Computed values

gaseous Ta(NtBu)(OH)⁻, doublet, anion of: (tert-butylimido)(hydroxo)tantalum by ωB97X-D3(BJ) => d(Ta–N) 1.809 Å, d(Ta–O) 1.976 Å, N–Ta–O angle 152 deg
the gas-phase protolysis Ta((CH3)3CN)(N(CH3)2)3 + HCl → Ta((CH3)3CN)(N(CH3)2)2Cl + HN(CH3)2 by ωB97X-D3(BJ) => r(Ta–N) of the reacting bond in the first reactant 2.00 Å, Ta–N Mayer bond order in the first reactant (reacting bond) 1.06, Hirshfeld atomic charge on tantalum in reactant 1 0.67 e, bond distance d(H–Cl) (reactant 2, reacting bond) 1.28 Å, Mayer bond order of the reacting H-Cl bond in the second reactant 0.99
gaseous Ta(NtBu)(OH)2⁻, singlet, anion of: (tert-butylimido)dihydroxotantalum by ωB97X-D3(BJ) => d(Ta–N) 1.792 Å, Ta(center)–O(ligand) distance 1.958 Å, N–Ta–O angle 119 deg, angle between two Ta–O bonds 122 deg
first transition state in the aqueous cleavage of the Ta-N bond of TaO(OH)2-NHTaO(OH)2 (a cluster model of the oxidised surface of a nitride of Ta) by HF, 3 further explicit waters, etchant at 1 mol/L, a path on which the metal first binds the new group; at this point: Ta-F forms and H transfer by B3LYP-D4/C-PCM => Ta–N(leaving group) distance 2.026 Å, imag. freq. (abs. value) 141 cm⁻¹, length of the forming Ta–F bond 2.762 Å, ∠(incoming group···central atom–leaving group) 77 deg
transition state of the gas-phase ligand exchange Ta((CH3)3CN)(N(CH3)2)3 + AlH3 → TaH((CH3)3CN)(N(CH3)2)2 + AlH2(N(CH3)2), singlet path, step 2 of 2 by ωB97X-D3(BJ) => Ta–N distance (bond broken in the reaction) 2.25 Å, Mayer bond order of the Ta–N bond broken in the reaction 0.49, Al–H distance (bond broken in the reaction) 1.93 Å, Mayer bond order of the Al–H bond broken in the reaction 0.30, d(Ta–H) for the bond formed by the reaction 1.86 Å, Mayer bond index of the Ta-H bond that the reaction creates 0.67
gaseous Ta(NEt)I3⁻, doublet, anion of: (ethylimido)triiodotantalum by ωB97X-D3(BJ) => d(Ta–N) 1.763 Å, minimum Ta–I distance between central atom and ligand 2.701 Å, longest Ta(center)–I(ligand) distance 2.715 Å, smallest iodine–tantalum–iodine angle 96 deg, maximum I–Ta–I valence angle 116 deg, smallest I–Ta–N bond angle 107 deg
gaseous Ta(NtBu), name: (tert-butylimido)tantalum by ωB97X-D3(BJ) => d(Ta–N) 1.728 Å
gaseous Ta(NEt)Cl3 by PBE0-D3(BJ) => r(Ta-N) between the central atom and the ligand 1.737 Å, r(Ta-Cl) between the central atom and the ligand 2.285 Å, intrinsic atomic orbital (IAO) charge of the central Ta atom 1.27 e, central-atom Ta charge from Bader charge analysis 2.46 e
gaseous Ta(NMe2) by PBE0-D3(BJ) => r(Ta-N) between the central atom and the ligand 1.917 Å, intrinsic atomic orbital (IAO) charge of the central Ta atom 0.16 e, central-atom Ta charge from Bader charge analysis 0.48 e
transition state of the gas-phase silylation Ta(N(CH3)2)5 + SiH4 → Ta(N(CH3)2)4(SiH3) + HN(CH3)2, singlet path by ωB97X-D3(BJ) => breaking Ta–N bond length 2.21 Å, MBO of the breaking Ta–N bond 0.53, breaking H–Si bond length 1.81 Å, MBO of the breaking H–Si bond 0.48, length of the forming Ta–Si bond 3.03 Å, Mayer bond order of the incipient Ta···Si bond 0.42
gaseous Ta(NEtMe)2, name: bis(ethylmethylamido)tantalum by ωB97X-D3(BJ) => Ta(center)–N(ligand) distance 1.945 Å, angle between two Ta–N bonds 133 deg
second transition state in the aqueous cleavage of the Ta-N bond of TaO(OH)2-NHTaO(OH)2 (a cluster model of the oxidised surface of a nitride of Ta) by F⁻, 3 further explicit waters, etchant at 1 mol/L, a path on which the metal first binds the new group; at this point: Ta-N breaks by B3LYP-D4/C-PCM => Ta–N(leaving group) distance 3.383 Å, imag. freq. (abs. value) 36 cm⁻¹
gaseous Ta(NEt2)3, name: tris(diethylamido)tantalum by ωB97X-D3(BJ) => Ta(center)–N(ligand) distance 1.968 Å, smallest nitrogen–tantalum–nitrogen angle 118 deg, maximum N–Ta–N valence angle 121 deg
gaseous Ta(NMe2)2 by PBE0-D3(BJ) => r(Ta-N) between the central atom and the ligand 1.929 Å, intrinsic atomic orbital (IAO) charge of the central Ta atom 0.42 e, central-atom Ta charge from Bader charge analysis 1.07 e
the transition state in the aqueous cleavage of the Ta-N bond of TaO(OH)2-NHTaO(OH)2 (a cluster model of the oxidised surface of a nitride of Ta) by acid hydrolysis with H3O⁺, 3 further explicit waters, etchant at 1 mol/L, hydrolysis; at this point: Ta-N breaks by B3LYP-D4/C-PCM => Ta–N(leaving group) distance 3.484 Å, imag. freq. (abs. value) 68 cm⁻¹
intermediate in the aqueous cleavage of the Ta-N bond of TaO(OH)2-NHTaO(OH)2 (a cluster model of the oxidised surface of a nitride of Ta) by HF, 3 further explicit waters, etchant at 1 mol/L, a path on which the metal first binds the new group; at this point: with the bond whole and a new group other than water on the metal by B3LYP-D4/C-PCM => Ta–N(leaving group) distance 2.109 Å, Ta–F distance to the incoming group 1.979 Å, angle of the new bond relative to the bond to the leaving group 81 deg
first transition state in the aqueous cleavage of the Ta-N bond of TaO(OH)2-NHTaO(OH)2 (a cluster model of the oxidised surface of a nitride of Ta) by HF with H3O⁺, 3 further explicit waters, etchant at 1 mol/L, its parts already together, a path on which the metal first binds the new group; at this point: Ta-F forms and H transfer by B3LYP-D4/C-PCM => Ta–N(leaving group) distance 2.230 Å, imag. freq. (abs. value) 108 cm⁻¹, length of the forming Ta–F bond 3.104 Å, ∠(incoming group···central atom–leaving group) 94 deg
gaseous Ta(NtBu)H3⁺, doublet, rearranged, cation of: (tert-butylimido)trihydridotantalum by ωB97X-D3(BJ) => d(Ta–N) 1.866 Å, shortest Ta–H distance 1.749 Å